First-principles data

Crystal & Space group & Case & Method & Remark & E$_{vac}$ − E$_{VBM}$ [eV] \\
\hline
Mn1 Sn4 Te5 (110) & I4 & 13.8 Å thick layer & r2SCAN+rVV10 & not the ground state & 4.44 \\